Formula & Symmetry & Method & Remark & Hole conductivity effective mass (directional harmonic mean) [m₀] \\
\hline
Na$_{2}$BrF & P4/mmm & revPBE & doubtful & 2.433 \\
ScGaIn$_{2}$O$_{6}$ & R3 & RPBE & - & 2.034 \\
HfZrSn$_{2}$S$_{8}$ & C222 & r²SCAN & doubtful & 1.274 \\
NaLiCl$_{2}$ & P4/mmm & GGA-PBE & doubtful & 1.207 \\